First-principles data

At the r2SCAN+rVV10 level, the reaction GeH2(g) + H* → GeH3* (insertion in a surface bond) at a surface Ge atom on H-passivated Ge(111) (1.25 nm² slab cell) shows a length of the newly formed Ge-Ge bond in the product of 2.43 angstrom and a bond distance of the new Ge-H bond in the product state of 1.53 angstrom.